First-principles data

NdCuS2 [P21/c], interstitial Cu
functional: HSE06 hybrid DFT
remark: 4f levels left out
(+/0) charge transition level above the VBM: 2.05 eV
(+/0) charge transition level below the CBM: 0.02 eV
(0/−) charge transition level above the VBM: 2.06 eV
(0/−) charge transition level below the CBM: 0.00 eV

As2Se3 [#62], hydrogen at an interstitial site
functional: r2SCAN+rVV10 with HSE06 band edges
remark: The perfect crystal gains by a distortion that a defect or a carrier set off in another calculation, so it is probably unstable at 0 K, and these numbers are for the undistorted form
(+/−) charge transition level above the VBM: 0.88 eV
(+/−) charge transition level below the CBM: 0.40 eV

Ca4As3 (calcium arsenide) [#55], selenium substitutional on arsenic, 8i site at (0.16, 0.18, 0.23)
functional: r2SCAN+rVV10 with HSE06 band edges
remark: further charges may be stable
(+/0) charge transition level above the VBM: 0.84 eV
(+/0) charge transition level below the CBM: 0.29 eV

BaSnF6 (barium tin fluoride) [#148], niobium substitutional on tin
functional: HSE06 hybrid DFT
(+/0) charge transition level above the VBM: 5.46 eV
(+/0) charge transition level below the CBM: 2.39 eV
(0/−) charge transition level above the VBM: 7.28 eV
(0/−) charge transition level below the CBM: 0.56 eV